Task: estimate the GGA-PBEsol result for Ag5In3O4 in C2/m (6 GPa).
Answer: longest distance from O to its first shell of neighbours 2.163 Å and change in volume -7.703 %

Task: estimate the PBE+D3(BJ) result for HfO8Si2Zr in Amm2 (6 GPa).
Answer: longest distance from O to its first shell of neighbours 2.538 Å and change in volume -8.901 %

Q: What does GGA-PBE give for ordered Hf0.5Ti0.5O2 in I-4m2 ([110]–[001] shear strain: +1.5%)?
A: The longest distance from O to its first shell of neighbours is 2.151 Å.

Q: What does GGA-PBE give for O4VW in Cmmm ((010) in-plane biaxial strain of +1%)?
A: The longest distance from O to its first shell of neighbours is 2.025 Å and the strain normal to the (010) plane is -0.405 %.

Q: What does GGA-PBE give for BaO6Ru2Sr in Amm2?
A: The longest distance from O to its first shell of neighbours is 2.074 Å.

Task: estimate the GGA-PBE result for O9SW2 in Cmmm (6 GPa).
Answer: longest distance from O to its first shell of neighbours 1.907 Å and change in volume -3.160 %

Task: estimate the GGA-PBE result for CdO6Sn4Zn in Cm ((010) in-plane biaxial strain of -0.75%).
Answer: longest distance from O to its first shell of neighbours 2.333 Å and strain normal to the (010) plane 0.144 %

Task: estimate the GGA-PBE result for MgO3Zn2 in Cmc21 ((010) in-plane biaxial strain of +1%).
Answer: longest distance from O to its first shell of neighbours 2.025 Å and strain normal to the (010) plane -1.015 %